Computed values

Compound	Case	Functional	Remark	Result
a-Ga-Zn-O (cation ratio Ga:Zn = 5:1)	Ga atom (bonded to 4 O at 1.85 to 1.92 Å), quenched, defect-free, sample ID 8	DFT-r2SCAN	such values missed their lab check; a learned potential made the glass	C_Q (e²qQ/h) of ⁷¹Ga 9.8 MHz; asymmetry parameter of the nuclear quadrupole interaction 0.61
amorphous In-Ga-Zn oxide (In:Ga:Zn = 1:4:1)	Ga atom (bonded to 4 O; 3.82 Å from the defect) at an O vacancy holding one H (charge -1; as H on metal; the missing O was bonded to 2 Ga and 1 Zn; nearest metals Ga at 1.5 Å, Ga at 1.5 Å, Zn at 2.1 Å, Zn at 3.5 Å and Zn at 3.6 Å)	LAK on r2SCAN geometries	such values missed their lab check; a learned potential made the glass; metals trap two of the electrons, and in HSE06 such forms are almost never as stable as charge +1	C_Q (e²qQ/h) of ⁷¹Ga 21.6 MHz
a-Ga-Zn-O (cation ratio Ga:Zn = 2:1)	Ga atom (bonded to 4 O; 3.67 Å from the defect) at an O vacancy holding two H (charge +2; as one H on metal and a hydroxyl; the missing O was bonded to 2 Ga and 1 Zn; nearest metals Zn at 1.7 Å, Ga at 1.8 Å, Ga at 3.1 Å, Ga at 3.3 Å and Ga at 3.3 Å)	LAK on r2SCAN geometries	such values missed their lab check; a learned potential made the glass; includes a lasting rearrangement of the glass	C_Q (e²qQ/h) of ⁷¹Ga -15.5 MHz
Ga2O3 with an amorphous structure	Ga atom (bonded to 4 O; to 5 O without the defect; 2.46 Å from the defect) at interstitial H (charge +1; as a hydroxyl; nearest metals Ga at 2.4 Å, Ga at 2.5 Å, Ga at 2.7 Å, Ga at 3.0 Å and Ga at 3.5 Å)	HSE06 on r2SCAN geometries	such values missed their lab check; a learned potential made the glass; includes a lasting rearrangement of the glass	C_Q (e²qQ/h) of ⁷¹Ga 24.3 MHz